{"formula": "LaSi₂NbO₈", "sg": "I4̄m2, no. 119", "case": "+2.25% equibiaxial strain in (001), other strain components zero", "xc": "PBEsol", "computed direct band gap [eV]": 2.140}
{"formula": "MgCdZnO₃", "sg": "Cm, no. 8", "case": "(001) biaxial strain, ε = +0.5%", "xc": "HSE06@PBE", "computed band-gap energy [eV]": 2.30}
{"formula": "Ni₃Ag₂CuSn₂", "sg": "Pm, no. 6", "case": "(010) biaxial strain, ε = +1%", "xc": "PBEsol", "d_max from Cu to its first coordination shell [Å]": 2.835, "out-of-plane strain normal to (010) [%]": -0.964}
{"formula": "rutile SnO2", "sg": "P42/mnm", "case": "-1% biaxial strain in the (110) plane", "xc": "PBEsol", "lowest ω_opt(Γ) (< 0 if imaginary) [cm-1]": 88.45}
{"formula": "Fe₇Mn", "sg": "P6̄m2, no. 187", "xc": "PBEsol", "E_f [eV/atom]": -0.03}
{"formula": "Cu₂Se", "sg": "Pn3̄m, no. 224", "xc": "PBEsol", "computed band-gap energy [eV]": 1.66, "expt.": "Cu2Se (cubic, Fm-3m): band gap 1.4 eV (indirect)"}
{"formula": "CdHgZnSe₃", "sg": "P3m1, no. 156", "xc": "PBE", "remark": "doubtful: the pseudopotential, basis or grid may have caused an error", "lowest ω_opt(Γ) (< 0 if imaginary) [cm-1]": -41.54}
{"formula": "CsBa₂AsBr₂", "sg": "P6̄m2, no. 187", "case": "(0001) biaxial strain, ε = -1.5%", "xc": "PET-OMAD-S+D3(BJ) (machine-learned potential)", "cell volume per atom [Å^3/atom]": 37.0}